DFT results

Formula & Symmetry & Case & Theory & Remark & Result \\
\hline
rhombohedral LaGaO3 & R-3c & -3% uniaxial strain along [0001], other dimensions held & r²SCAN & - & energy relative to the unstrained cell 12.06 meV/atom; uniaxial stress, positive in tension -10.86 GPa \\
Cs$_{2}$WO$_{2}$S$_{2}$ & C2/c & under biaxial strain of -2.25% in the (001) plane, other dimensions fixed & GGA-PBEsol & - & energy relative to the unstrained cell 3.802 meV/atom; mean in-plane stress, positive in tension -1.028 GPa \\
Co2PtNi & I4/mmm & -3% biaxial strain in the (100) plane, other dimensions held & PET-OMat-S (machine-learned potential) & - & energy relative to the unstrained cell 18.64 meV/atom; mean in-plane stress, positive in tension -8.229 GPa \\
CsRb$_{2}$MgBr$_{5}$ & Immm & under biaxial strain of +1.5% in the (100) plane, other dimensions fixed & PET-MAD-S 1.6+D3(BJ) (machine-learned potential) & - & energy relative to the unstrained cell 2.090 meV/atom; mean in-plane stress, positive in tension 0.593 GPa \\
Pd4Se & P-421c & -2% biaxial strain in the (001) plane & PET-OMat-S (machine-learned potential) & - & energy relative to the unstrained cell 5.235 meV/atom; mean in-plane stress, positive in tension -2.414 GPa \\
cadmium diarsenide & I4$_{1}$22 & [001] axis strained uniaxially by -1.6% & r²SCAN & - & energy relative to the unstrained cell 1.371 meV/atom; uniaxial stress, positive in tension -1.078 GPa \\
Pb$_{3}$SnS$_{4}$ & Amm2 & +0.8% isotropic strain within the (001) plane & r2SCAN+rVV10 & - & energy relative to the unstrained cell 1.336 meV/atom; mean in-plane stress, positive in tension 1.041 GPa \\
InGa$_{2}$P$_{3}$ & I-4m2 & under biaxial strain of +3% in the (001) plane, other dimensions fixed & GFN1-xTB (tight binding) & - & energy relative to the unstrained cell 19.38 meV/atom; mean in-plane stress, positive in tension 4.122 GPa \\
ordered HgS0.2Se0.2Te0.6 & R3m & uniaxial strain ε = -1% along [0001] & GGA-PBEsol & - & energy relative to the unstrained cell 0.553 meV/atom; uniaxial stress, positive in tension -0.562 GPa \\
CsRbNaAlH$_{6}$ & F-43m & +0.5% isotropic strain within the (001) plane & DFT-LDA & - & energy relative to the unstrained cell 0.139 meV/atom; mean in-plane stress, positive in tension 0.313 GPa \\
tellurium disulfide & R-3m & -3% isotropic strain within the (0001) plane & PET-OMAD-S+D3(BJ) (machine-learned potential) & doubtful: it relaxed to a cell whose proportions differ from the given one's by over 8% & energy relative to the unstrained cell 11.42 meV/atom; mean in-plane stress, positive in tension -2.805 GPa \\
B$_{2}$NAs & P-4m2 & [001] axis strained uniaxially by +0.8% & optPBE-vdW & - & energy relative to the unstrained cell 0.720 meV/atom; uniaxial stress, positive in tension 3.069 GPa \\
InAl3As4 & P-43m & -1.6% uniaxial strain along [001] & GFN1-xTB (tight binding) & - & energy relative to the unstrained cell 0.580 meV/atom; uniaxial stress, positive in tension -0.481 GPa \\
GaAl$_{3}$N$_{4}$ & R-3m & -1% isotropic strain within the (0001) plane & r²SCAN & - & energy relative to the unstrained cell 4.162 meV/atom; mean in-plane stress, positive in tension -7.655 GPa \\
Ga3AlAs2Sb2 & Pmm2 & +1.6% biaxial strain in the (100) plane & TM & - & energy relative to the unstrained cell 5.966 meV/atom; mean in-plane stress, positive in tension 2.240 GPa \\
TiAgF$_{6}$ & P-1 & +1% isotropic strain within the (001) plane & MACE-MPA-0 (machine-learned potential) & - & energy relative to the unstrained cell 0.180 meV/atom; mean in-plane stress, positive in tension 0.167 GPa \\
α-cristobalite silica & P4$_{1}$2$_{1}$2 & +1% isotropic strain within the (100) plane & BKS (force field) & - & energy relative to the unstrained cell 0.442 meV/atom; mean in-plane stress, positive in tension 0.536 GPa \\
KSr$_{2}$O$_{6}$I & R-3 & -1.5% isotropic strain within the (11-20) plane & r²SCAN & - & energy relative to the unstrained cell 2.440 meV/atom; mean in-plane stress, positive in tension -1.741 GPa \\
trirutile zinc tantalate & - & +3% axial strain along [001] at fixed cross-section & MACE-MPA-0 (machine-learned potential) & - & energy relative to the unstrained cell 11.64 meV/atom; uniaxial stress, positive in tension 10.07 GPa \\
ScAl$_{5}$N$_{6}$ & P-4m2 & +0.8% isotropic strain within the (110) plane & r²SCAN & - & energy relative to the unstrained cell 1.038 meV/atom; mean in-plane stress, positive in tension 1.998 GPa \\
AlBN$_{2}$ & Pm & [100] axis strained uniaxially by -1% & r2SCAN+rVV10 & - & energy relative to the unstrained cell 0.699 meV/atom; uniaxial stress, positive in tension -2.406 GPa \\
B$_{2}$Al$_{4}$AsSb$_{5}$ & P3m1 & +2.25% shear deformation between [0001] and [1-100] & GGA-PBEsol & - & energy relative to the unstrained cell 1.186 meV/atom; shear stress 0.688 GPa \\
Ba2Ag2SeTeF2 & P4mm & +3% biaxial strain in the (100) plane, other dimensions held & GGA-PBEsol & - & energy relative to the unstrained cell 14.01 meV/atom; mean in-plane stress, positive in tension 3.071 GPa \\
Ga$_{2}$Se$_{2}$Te & I4$_{1}$md & +4.5% isotropic strain within the (100) plane & MS1 & - & energy relative to the unstrained cell 19.01 meV/atom; mean in-plane stress, positive in tension 1.992 GPa \\
Nb$_{4}$B$_{2}$SnTe & P-6m2 & +2.4% axial strain along [11-20] at fixed cross-section & MACE-MPA-0 (machine-learned potential) & - & energy relative to the unstrained cell 6.621 meV/atom; uniaxial stress, positive in tension 5.163 GPa \\
GaAlB$_{2}$N$_{4}$ & R3m & +0.5% isotropic strain within the (0001) plane & PET-OMAD-S (machine-learned potential) & - & energy relative to the unstrained cell 0.716 meV/atom; mean in-plane stress, positive in tension 2.718 GPa \\
CuPt-type InGaP$_{2}$ & - & under biaxial strain of +3% in the (10-10) plane, other dimensions fixed & BEEF-vdW & - & energy relative to the unstrained cell 19.21 meV/atom; mean in-plane stress, positive in tension 4.090 GPa \\
tetragonal scheelite bismuth vanadate & - & -2% isotropic strain within the (001) plane & r²SCAN & - & energy relative to the unstrained cell 7.674 meV/atom; mean in-plane stress, positive in tension -4.942 GPa \\
Nb5Mo3 & P4/mmm & -2% biaxial strain in the (100) plane & SevenNet-l3i5 (machine-learned potential) & - & energy relative to the unstrained cell 9.052 meV/atom; mean in-plane stress, positive in tension -4.096 GPa \\
IrPtSn$_{4}$ & P4/mmm & -0.8% isotropic strain within the (001) plane & PET-OMat-S (machine-learned potential) & - & energy relative to the unstrained cell 1.283 meV/atom; mean in-plane stress, positive in tension -1.100 GPa \\
2H-silver aluminate & - & +2.25% shear deformation between [11-20] and [0001] & GGA-PBEsol & - & energy relative to the unstrained cell 0.341 meV/atom; shear stress 0.443 GPa \\
AcZn$_{2}$PN$_{4}$ & I-42m & under biaxial strain of +2.25% in the (100) plane, other dimensions fixed & GGA-PBEsol & - & energy relative to the unstrained cell 12.66 meV/atom; mean in-plane stress, positive in tension 6.906 GPa \\